We ran r2SCAN+rVV10 on a single Co adatom on Ru(0001), with a full layer of H in fcc hollows and found that its distance to the nearest H atom (at its lowest site) is 1.80 Å, its height above the clean surface's outermost atom (at its lowest site) is 0.93 Å, its Bader charge (at its lowest site) is 0.51 e and its magnitude of its Hirshfeld spin moment (at its lowest site) is 2.00 μB. We ran one-shot HSE06 on r2SCAN+rVV10 orbitals and geometries on a vacuum-separated HfO2 (011) slab containing 8 cation planes and constructed from the non-centrosymmetric orthorhombic structure (space group Pca2_1) (polar axis along c, 1 HCl adsorbed on each surface per 37 Å² cell) (remark: not checked against measurements; includes the effect of the field from its faces' net charge; it may have no barrier to the lower form; rough, as the bare film leaves this phase; only metastable) and found that its energy change from the bare film (per HCl taken up, negative if favorable) is -1.342 eV. When tris(acetylacetonato)ruthenium adsorbed on a full inhibitor layer of acetic acid (bound by AcOH + OH* → C2H3O2* + H2O; 3.4 per nm²), less one molecule per cell, on amorphous SiO2 surface bearing 4.1 OH groups per nm² (surface cell area 1.45 nm², p = 10 Pa) is calculated with transition-state theory on optB88-vdW//r2SCAN+rVV10 (remark: not checked against measurements; crowded by its periodic images; one patch of a glass that a learned potential made; the slab has a lower form; with estimated vibrations), the log10 of the equilibrium fractional coverage by the intact molecule, ignoring reactions (250 °C) is -0.9. When the gas-phase dissociation Si(SiMe3)F2 → SiF2 + SiMe3 is calculated with r2SCAN-D4//ωB97X-D3(BJ) (remark: not checked against measurements), the bond dissociation energy at 0 K is 1.56 eV.